Calculated properties

PBEsol run on GeSiS₂O₂ (No. 5) finished: hole mass (harmonic mean over directions) = 1.192 m_e
PBEsol run on copper selenide (CuSe₂) (No. 58), (0 1 0) facet, film 6.1 angstroms in thickness finished: mean distance to the nearest neighbour = 2.423 Å, distance between the film's outermost nuclei = 4.495 Å, shortest distance between two atoms = 2.420 Å
PBE run on K4ZnP2 (R-3m), (11-20) surface, 5.7 Å film finished: surface energy = 0.2 J/m2
PBEsol run on intermetallic AgAl (No. 187), (11-20) facet, film 8.8 angstroms in thickness (remark: doubtful) finished: density of states within about 0.2 eV of the Fermi level = 0.417 states/eV per atom
PBEsol run on intermetallic IrPd (No. 123), (1 1 0) facet, film 9.7 angstroms in thickness (remark: doubtful: it includes the strain energy of another functional's geometry) finished: surface energy = 2.5 J/m2
PBE run on intermetallic CoCuAl₂ (No. 123), (1 1 0) facet, film 4.0 angstroms in thickness (remark: doubtful: it includes the strain energy of another functional's geometry) finished: surface energy = 1.6 J/m2
PBEsol run on Sb₂Te₃ (No. 71) finished: lattice constant a = 4.305 Å, lattice constant b = 6.238 Å, lattice constant c = 22.79 Å
PBE run on MnTiAsSb (No. 156), (11-20) facet, film 7.5 angstroms in thickness finished: net magnetic moment = 1.0 μB/atom
PBEsol run on AuAlAsBr (Cc) finished: calculated smallest direct gap = 1.368 eV
PBEsol run on Ti2HfCN2 (Immm), (010) surface, 6.6 Å film finished: density of states within about 0.2 eV of the Fermi level = 0.282 states/eV per atom
PBEsol run on alpha-Ga₂O₃, neutral oxygen self-interstitial (Oᵢ), 40-atom supercell finished: largest shift of a host atom = 0.732 Å
PBE run on K₄Ag₂AsP (No. 38) finished: volume = 30 Å³/atom
PET-OMat-S (machine-learned potential) run on GeSi₂N₄ (No. 11), neutral nitrogen self-interstitial (Nᵢ), 28 atoms per supercell, pure elements as reference finished: formation energy = 5.0 eV
SevenNet-l3i5 (machine-learned potential) run on Sn4S5TeSe2 (Cm) finished: volume = 27 Å³/atom
PBEsol run on sodium gallium aluminum oxide (Na₂GaAlO₄) (No. 7), neutral vacant gallium site (Va_Ga), 32-atom supercell finished: calculated widest gap near the Fermi level = 2.917 eV, calculated gap between filled and empty levels = 0.333 eV
PBE+D3(BJ) run on copper silver bromide (CuAgBr₂) (No. 160) (remark: doubtful: it includes the strain energy of another functional's geometry) finished: formation energy = -0.3 eV/atom
r2SCAN0 run on AlGaP₂Se₈ (No. 5), chlorine on the selenium site (Cl_Se) (site 3 of 4), x_Cl = 12.5% (remark: doubtful) finished: calculated widest gap near the Fermi level = 1.840 eV
PBEsol run on GaVC2 (P63mc), (11-20) surface, 8.2 Å film finished: ionization energy = 4.5 eV
LDA run on beta-GaAlO₃, (0 0 1) facet, film 11.1 angstroms in thickness finished: ionization energy = 7.0 eV
PBE+D3(BJ) run on SnGeS₂Se₂ (No. 11) finished: calculated band gap = 0.4 eV
PBE+D3(BJ) run on KSrCO₃F (No. 187), (11-20) facet, film 13.1 angstroms in thickness (remark: doubtful: it includes the strain energy of another functional's geometry) finished: surface energy = 0.6 J/m2
r2SCAN run on TaWSSe₃ (No. 156), iron on the tungsten site (Fe_W), on 1 of 4 sublattice sites (remark: doubtful: it includes the strain energy of another functional's geometry) finished: substitution energy = 2.4 eV
PBEsol run on B2 IrAl (Pm-3m) finished: lattice constant a = 2.989 Å, density = 13.62 g/cm³, mean distance to the nearest neighbour = 2.589 Å, shortest distance between two atoms = 2.589 Å; vs observed: a = 2.977 Å (B2), density 13.709 g/cm³ (X-ray)
PBE run on WTaO4 (P-421m), Cl substituting for O (next to 2 Ta and 1 W), 1 in 16 finished: density of states within about 0.4 eV of the Fermi level = 0.342 states/eV per atom
MACE-MPA-0 (machine-learned potential) run on intermetallic NbCo₂Al (No. 123) (remark: without LO-TO splitting) finished: highest zone-center phonon frequency = 318 cm-1
PBE run on lanthanum copper indium oxide (LaCu₂InO₄) (No. 12), (0 1 0) facet, film 7.3 angstroms in thickness finished: electron affinity = 2.9 eV
PET-OMat-S (machine-learned potential) run on B₆P (No. 166), neutral boron self-interstitial (Bᵢ), phosphorus-rich, 28 atoms/cell finished: formation energy = 4.3 eV
LDA run on In₂PAs (No. 166), (11-20) facet, film 5.9 angstroms in thickness finished: density of states within about 0.2 eV of the Fermi level = 0.799 states/eV per atom
MACE-MPA-0 (machine-learned potential) run on Ti₄CN (No. 119), boron on the nitrogen site (B_N), on 1 of 5 sublattice sites finished: substitution energy = 3.1 eV
PBE run on Al2SeS (Pmn21), (100) surface, 3.7 Å film finished: surface energy = 0.4 J/m2
r2SCAN run on HfSnS2Se2 (P3m1), neutral Sn vacancy, 24-atom cell finished: calculated widest gap near the Fermi level = 0.891 eV, calculated gap between filled and empty levels = 0.891 eV
PBE run on tetragonal rutile VO₂, (0 0 1) facet, film 5.6 angstroms in thickness (remark: doubtful: it includes the strain energy of another functional's geometry) finished: surface energy = 0.9 J/m2